Simulation summary

Formula & Space group & Case & Theory & Remark & Result \\
\hline
gaseous GeOCl2 & - & name: dichlorooxogermanium & B2GP-PLYP-D3(BJ)//ωB97X-D3(BJ) & not checked against measurements & adiabatic ionisation energy 10.48 eV; electron affinity at the fixed neutral geometry 1.00 eV; adiabatic electron affinity 2.48 eV; anion vertical electron detachment energy (VEDE) 3.62 eV \\
fluorine-doped silicate glass (SiOF) with 7 at% F (Si$_{36}$F$_{8}$O$_{68}$ supercell) & - & one Cl2 molecule, at one cell's lowest site, centred 3.03 Å from the nearest atom of the undisturbed glass, closest contact Cl to O 2.97 Å, at rest & r2SCAN+rVV10 & the glass is a bond-switching model & guest harm. vib. freq. (highest, glass fixed) 550 cm⁻¹; harmonic vibrational frequency of the guest's 2nd highest mode with the glass atoms frozen 140 cm⁻¹; 3rd highest guest harmonic frequency in the frozen-host approximation 90 cm⁻¹; ω$_{harm}$ of the guest (4th highest mode, fixed host) 80 cm⁻¹; ω$_{harm}$ of the guest (5th highest mode, fixed host) 70 cm⁻¹; ω$_{harm}$ of the guest (6th highest mode, fixed host) 40 cm⁻¹ \\
SiH2(NHtBu)2 adsorbed on hydroxylated α-Al2O3(0001), with 15.3 bridging OH per nm² & - & coverage 0.73 per nm², intact & r2SCAN+rVV10 & - & E$_{def}$(surface) 0.06 eV; adsorbate contribution to the deformation energy 0.17 eV; adsorbate-surface interaction energy relative to the deformed fragments -1.21 eV; E$_{c}$^nl contribution to E$_{ads}$ -0.61 eV \\
polar o-phase (Pca21) HfO$_{2}$ (110) film with 8 layers of metal ions and vacuum on both sides & - & polar axis c, with 2 H2O taken up on each face per 36 Å² cell & r2SCAN+rVV10 & not checked against measurements; sensitive to the arrangement of H & magnitude of the vacuum-level step across the film 0.01 eV; ionisation potential shift relative to the clean slab (measured from the bulk valence band maximum, averaged over the two faces) 0.53 eV \\
reaction Rh(EtCp)(chd)* → Rh(cyclo[C(CHCH3)CHCHCHCH])(chd)* + H* on Rh(211) & - & chd: 1,3-cyclohexadiene & rev-vdW-DF2 & this method puts whole depositions too far uphill & reaction energy for separately adsorbed reactants and products -1.35 eV \\
amorphous mixed oxide of indium, gallium and zinc in the atomic proportions 1:1:2 & - & O atom (neighbours Ga at 1.88 Å (which has 4 O), Zn at 1.99 Å (5 O), Zn at 2.18 Å (4 O), In at 2.23 Å (6 O); 2.59 Å from the defect) at interstitial H (charge -1; as H on metal; nearest metals Zn at 1.7 Å, In at 2.1 Å, Zn at 2.3 Å, Ga at 2.6 Å and In at 3.2 Å) & r2SCAN ΔSCF & not checked against measurements; a learned potential made the glass; usually not the lowest form at this charge; without the cell's charged background, about 0.2 eV higher per unit of positive charge & core-electron binding energy shift ΔCEBE of O 1s from the O mean in the defect-free film 0.04 eV \\
hydrogenated amorphous silicon carbide (SiC:H) with 42% H (modelled as Si40C44H60) & - & one CH4 molecule, at one cell's bottleneck, centred 1.1 Å from the nearest atom of the undisturbed glass, closest contact H to H 1.73 Å, at the transition state & r2SCAN+rVV10 & the glass is a bond-switching model & ω$_{harm}$ of the guest (13th highest mode, fixed host) 330 cm⁻¹; ω$_{harm}$ of the guest (14th highest mode, fixed host) 240 cm⁻¹ \\
the gas-phase ligand exchange TaI5 + SiH2Cl2 → TaClI4 + SiH2ClI & - & - & ωB97X-D3(BJ) & - & Δ‡S at 298 K and 1 bar (singlet PES, referenced to separated reactants) -180.2 J/(mol K); ZPVE term in the enthalpy barrier for the singlet channel with respect to infinitely separated reactants 2.5 kJ mol⁻¹ \\
gas-phase reaction W(CO)5(PF3) → W(CO)5 + PF3 & - & - & ωB97M-V//PBE0-D3(BJ) & this method missed its lab check & bond dissociation energy at 298 K (as an enthalpy) 181.5 kJ mol⁻¹; ΔG (298 K, 1 bar) 136 kJ mol⁻¹; ΔG (500 K, 1 bar) 103 kJ mol⁻¹; ΔG (700 K, 1 bar) 70 kJ mol⁻¹ \\
gaseous ZrCpBr2 & - & name: dibromo(cyclopentadienyl)zirconium & ωB97M-V//ωB97X-D3(BJ) & a ground state's spin is unsure; spin-contaminated & E(anion, optimized) − E(anion, neutral geometry) -0.24 eV \\
solid Si2H6S (SMILES [SiH3]S[SiH3]) & - & molecular crystal, space group Pbcn, 8 formula units per primitive cell & PBE0-D4//rev-vdW-DF2 & the same calculation in rev-vdW-DF2 missed its lab check on differences between like compounds; melting and decomposition are ignored & vapour pressure at -100 °C expressed as log₁₀(p/Pa) -1.5; vapour pressure at -50 °C expressed as log₁₀(p/Pa) 2.1; vapour pressure at 0 °C expressed as log₁₀(p/Pa) 4.4; vapour pressure at 25 °C expressed as log₁₀(p/Pa) 5.2; subl. temp. (VP = 1 mmHg) 224 K \\
a 5-atom W cluster on monolayer WSe2 & - & unreacted with the surface & DFT-PBEsol & the same calculation in r2SCAN+rVV10 missed its lab check & energy of the heaped or upright form less the flat-lying form -2.57 eV \\
zinc-blende BP & F-43m & W on B's site, charge +1, 2 unpaired electrons, no free-carrier scattering, 1e20 defects/cm³ & HSE06 (partly with r2SCAN force constants) + T-matrix and Boltzmann transport & the same calculation in r2SCAN missed its lab check on dopants that give free carriers; leaves out scattering by the defect's spin or reorientation; from a small supercell, whose images affect the defect strongly & mean inverse phonon lifetime at 1.5 THz from defect-induced force-constant changes alone 0.16 ns⁻¹; mean inverse phonon lifetime at 2 THz from defect-induced force-constant changes alone 0.52 ns⁻¹; mean inverse phonon lifetime at 3 THz from defect-induced force-constant changes alone 3.0 ns⁻¹; mean inverse phonon lifetime at 4 THz from defect-induced force-constant changes alone 12 ns⁻¹; mean inverse phonon lifetime at 6 THz from defect-induced force-constant changes alone 260 ns⁻¹; mean inverse phonon lifetime at 8 THz from defect-induced force-constant changes alone 190 ns⁻¹ \\
AlH$_{2}$F adsorbed on the Ru(0001) surface & - & - & detailed balance with unit sticking on optB88-vdW//rev-vdW-DF2 & the same calculation in rev-vdW-DF2 missed its lab check on binding energies & log10 of the desorption rate constant in s⁻¹ at 200 °C -18.4; log10 of the desorption rate constant in s⁻¹ at 300 °C -12.3; log10 of the desorption rate constant in s⁻¹ at 400 °C -8.1 \\
(Sc, Ta) co-doped anatase TiO$_{2}$ (1 Sc_Ti + 1 Ta_Ti in 16 f.u.) & - & lowest arrangement found, stress-free, space group Pmm2, the ideal anatase cell's axes a ≤ b, single domain at 0 K and fixed strain & DFT (LDA) & the same calculation in r2SCAN+rVV10 missed its lab check & mean static dielectric constant ε$_{0}$ 45.9; ε$_{a}$(0) 58.7; static dielectric constant along b 54.5; static k value in the c direction 24.5 \\
gas-phase dissociative ionization e⁻ + Mg(NH2)(NEtMe) → Mg(NH2) + NEtMe⁺ (rearranged) + 2 e⁻ & - & - & B2GP-PLYP-D3(BJ)//ωB97X-D3(BJ) & not checked against measurements & 0 K thermochemical limit for the reaction 8.13 eV \\